* amorphous HfO2 surface at a coverage of 6.7 OH per nm², Si atom (bonded to 2 F, and to O of the surface) of intact adsorbed SiF2, areal coverage of 0.84 per square nanometer: r2SCAN ΔSCF on r2SCAN+rVV10 geometries (remark: not checked against measurements; one small patch, and a learned potential made the glass) core-level Si 2p3/2 binding-energy shift (relative to Si bonded to 2 F in gaseous SiF2) -3.52 eV, initial-state part of the Si 2p3/2 shift (relative to Si bonded to 2 F in gaseous SiF2) -1.67 eV, final-state (screening) part of the Si 2p3/2 shift (relative to Si bonded to 2 F in gaseous SiF2) -1.85 eV
* β-Si3N4(0001) with 6.0 NH2 and 6.0 NH per nm², Si atom (in a molecule with no bond to the surface; bonded to 2 H and 2 N) of intact adsorbed SiH2(NEt2)2, coverage 0.67 per nm²: r2SCAN ΔSCF on r2SCAN+rVV10 geometries (remark: not checked against measurements) core-level Si 2p3/2 binding-energy shift (relative to Si bonded to 2 H and 2 N in gaseous SiH2(NEt2)2) -0.69 eV, initial-state part of the Si 2p3/2 shift (relative to Si bonded to 2 H and 2 N in gaseous SiH2(NEt2)2) 0.07 eV, final-state (screening) part of the Si 2p3/2 shift (relative to Si bonded to 2 H and 2 N in gaseous SiH2(NEt2)2) -0.76 eV